First-principles data

| formula | symmetry | case | theory | remark | defect formation enthalpy ΔHf [eV] |
|---|---|---|---|---|---|
| Pb2CdSSe2 | I4mm | neutral Pb_i defect, 30-atom supercell, referenced to the pure elements | PET-OMat-S (machine-learned potential) | - | 2.46 |
| Li3TaSSe3 | R3m | neutral S vacancy, 32-atom cell, from the pure elements | GGA-PBEsol | - | 4.08 |
| Ta4NbCN4 | P3m1 | neutral Ta vacancy (site 2 of 4), 40-atom cell, from the pure elements | HSE | doubtful: it includes the strain energy of another functional's geometry | 4.44 |
| YScN2 | C2/m | neutral Sc interstitial, 32-atom cell, from the pure elements | GGA-PBEsol | - | 4.69 |
| Cd3SSe2 | P6_3mc | neutral Cd_i defect, 48-atom supercell, referenced to the pure elements | GGA-PBEsol | doubtful | 1.71 |
| gallium aluminum nitride GaAl5N6 | P3m1 | neutral V_N defect (site 6 of 6), 48-atom supercell, referenced to the pure elements | GGA-PBEsol | - | 5.80 |
| hafnium tungsten ruthenium carbide HfWRuC | P-6m2 | neutral V_Ru defect (next to 6 Hf and 6 Ru), 32-atom supercell, referenced to the pure elements | r2SCAN+SOC | - | 2.36 |
| Sc-Ti-Ru compound ScTi2Ru3 | P4/mmm | neutral V_Sc defect, 54-atom supercell, referenced to the pure elements | r²SCAN | doubtful | 4.46 |
| tungsten rhodium boride W3RhB3 | Cmcm | neutral V_B defect (next to 2 B), 42-atom supercell, referenced to the pure elements | GGA-PBEsol | - | 1.61 |
| rubidium sodium copper phosphide RbNaCuP | P2_1/m | neutral Cu_Na defect, 32-atom supercell, referenced to the pure elements | GGA-PBEsol | - | 0.99 |
| Ca-Cu-Zn compound CaCu2Zn9 | P6/mmm | neutral V_Zn defect (8-fold site), 36-atom supercell, referenced to the pure elements | GGA-PBEsol | doubtful | 1.04 |
| Mg-Zr-Pd compound Mg2Zr3Pd3 | P6_3/mcm | neutral Mg_Zr defect, 32-atom supercell, referenced to the pure elements | SG4 | doubtful: it includes the strain energy of another functional's geometry | 0.15 |
| molybdenum nickel boride MoNiB2 | Pnma | neutral V_Ni defect, 32-atom supercell, referenced to the pure elements | HSE | doubtful: it includes the strain energy of another functional's geometry | 1.83 |
| Mg-Ir-Zn compound Mg2Ir3Zn3 | Amm2 | neutral V_Zn defect (12-fold site), 24-atom supercell, referenced to the pure elements | PET-OMat-S (machine-learned potential) | - | 2.26 |
| hafnium niobium vanadium nitride HfNb2VN4 | P3m1 | neutral Va_N defect (next to 3 Hf and 3 Nb), 32-atom supercell, referenced to the pure elements | PET-OMat-S (machine-learned potential) | - | 2.76 |
| magnesium cadmium zinc selenide MgCdZn2Se4 | P3m1 | neutral Zn_i defect, 32-atom supercell, referenced to the pure elements | r²SCAN | - | 2.25 |